DFT results

r2SCAN+rVV10 predicts that Sn(NMe2)4 adsorbed on fluorinated bixbyite Y2O3(111), with 3.1 bridging F per nm² (coverage 0.52 per nm², intact) has a length of the shortest adsorbate-to-surface N-Y bond of 2.58 Å, a length of the shortest adsorbate-to-surface Sn-O bond of 2.17 Å, a largest change in d(Sn–N) from the free to the adsorbed molecule of 0.121 Å, a largest change in d(C–N) from the free to the adsorbed molecule of 0.022 Å and a largest change in d(C–H) from the free to the adsorbed molecule of -0.017 Å.